Calculated properties

| crystal | symmetry | system | method | absolute reflectance anisotropy between polarizations at 555 nm [points] |
|---|---|---|---|---|
| BaNi4F12 | Im-3 | - | r2SCAN meta-GGA | 0 |
| PdAlO2 | R-3m | - | r2SCAN meta-GGA | 8 |
| Ba3FeMoTcO9 | P4mm | wavelength: 555, thickness: 200 | r2SCAN meta-GGA | 3 |
| Sc18O4N13H | P4/mmm | - | r2SCAN meta-GGA | 2 |
| HoCuAsO | P4/nmm | - | r2SCAN meta-GGA | 16 |
| Ba4Bi3F4 | I4/mmm | - | r2SCAN+rVV10 | 50 |